Within r2SCAN, Cd₂Ta₂O₇ [Fd3̄m, no. 227] is found to have a r2SCAN Boltzmann-transport lattice thermal conductivity κl along the best-conducting direction at 300 K of 2.00 W/m·K.
Within r2SCAN, a (201)-oriented surface of BaAgO₂ [P4/mmm, no. 123] is found to have a workfunction of 3.85 eV.